Computed values

Calculations on hexagonal NiCo₂Ge₂(112̄0) surface [P6̄m2, no. 187] (7.7 Å thick film) with r2SCAN+rVV10 (remark: not the ground state) yield a net magnetic moment of 0.62 μB/atom.
With MVS, we obtain for tetragonal VNi(001) surface [P4/nmm, no. 129] (10.8 Å thick film) a net magnetic moment of 0.46 μB/atom.
Calculations on ZrCo2As2 [P4/nmm] with MS0 yield a net magnetic moment of 0.13 μB/atom.
Calculations on a (110) film of MnCoPtGa (about 8 Å thick, with Ni for the outermost Co) with SOGGA yield a net magnetic moment of 1.14 μB/atom.
With DFT-HSE06, we obtain for KLiTiCrSe4 [P2/m] a net magnetic moment of 0.50 μB/atom.
Calculations on tetragonal VCo₅Cu₂ [I4/mmm, no. 139] with BEEF-vdW (remark: doubtful) yield a net magnetic moment of 0.66 μB/atom.
With DFT-HSE06, we obtain for monoclinic Fe₂Co₅Ni₄Pd [C2/m, no. 12] (remark: doubtful: the cells may be in different spin or electronic states, so their differences needn't come from the stated change) a net magnetic moment of 1.59 μB/atom.
With DFT-PBEsol, we obtain for cubic Ba₂TiRuO₆ [Fm3̄m, no. 225] (remark: doubtful: two programs disagree under PBEsol) a net magnetic moment of 0.20 μB/atom.